Calculated properties

crystal & space group & method & result \\
\hline
tetragonal Zr₄AlGe & P4/mcc & DFT-r2SCAN & unscreened plasma energy of free electrons 3.50 eV; least unscreened plasma energy over polarisations 3.10 eV; lowest plasmon 16.88 eV; sunlight absorbed by an opaque piece 44 %; daylight through a 10 nm film 25 %; width of hyperbolic range 0.00 eV \\
Nb3PtN & Cmcm & DFT-r2SCAN & unscreened plasma energy of free electrons 3.21 eV; least unscreened plasma energy over polarisations 2.77 eV; lowest plasmon 15.42 eV; sunlight absorbed by an opaque piece 38 %; daylight through a 10 nm film 16 %; width of hyperbolic range 0.00 eV \\
cubic Zr₂Ru₆C & Fm3̄m & DFT-r2SCAN & unscreened plasma energy of free electrons 5.34 eV; lowest plasmon 11.54 eV; sunlight absorbed by an opaque piece 40 %; daylight through a 10 nm film 22 %; mean interband ε2 from 800 to 2500 nm 39 \\
Ba2Au3Sn & Imm2 & DFT-r2SCAN & unscreened plasma energy of free electrons 2.81 eV; least unscreened plasma energy over polarisations 2.30 eV; plasmonic quality −ε1/ε2 at 633 nm 0.13; sunlight absorbed by an opaque piece 49 %; daylight through a 10 nm film 38 %; width of hyperbolic range 0.00 eV \\
cubic PrFe₄P₁₂ & Im3̄ & DFT-r2SCAN & unscreened plasma energy of free electrons 1.56 eV; lowest plasmon 19.89 eV; sunlight absorbed by an opaque piece 57 %; daylight through a 10 nm film 23 %; mean interband ε2 from 800 to 2500 nm 4.5 \\
rhombohedral Ca₃ZrTa₃N₈ & R3̄m & DFT-r2SCAN & unscreened plasma energy of free electrons 3.13 eV; least unscreened plasma energy over polarisations 2.89 eV; lowest plasmon 14.03 eV; sunlight absorbed by an opaque piece 69 %; daylight through a 10 nm film 76 %; width of hyperbolic range 0.00 eV \\
CaPdAuGe & P4/nmm & DFT-r2SCAN & unscreened plasma energy of free electrons 4.64 eV; least unscreened plasma energy over polarisations 4.31 eV; lowest plasmon 12.40 eV; plasmonic quality −ε1/ε2 at 633 nm 0.05; sunlight absorbed by an opaque piece 42 %; daylight through a 10 nm film 36 % \\
RhInSn2 & Cmcm & DFT-r2SCAN & unscreened plasma energy of free electrons 3.79 eV; least unscreened plasma energy over polarisations 3.49 eV; lowest plasmon 14.36 eV; plasmonic quality −ε1/ε2 at 633 nm 0.04; sunlight absorbed by an opaque piece 40 %; daylight through a 10 nm film 17 % \\